Formula, Case, Functional, Remark, Distance from Al to its nearest bonded N neighbour [Å], Distance from Al to its farthest bonded N neighbor [Å], d(Al–F) [Å]
"AlN(0001), with three F for every four top Al atoms", "surface Al atom (bonded to 3 N and F; 1.8 Å below the adsorbate-free surface's top heavy atom) beside intact adsorbed TiCl4, coverage 1.00 per nm²", r2SCAN+rVV10, the slab has an unscreened polarization field; a bond of the surface opens, 1.86, 1.91, 1.93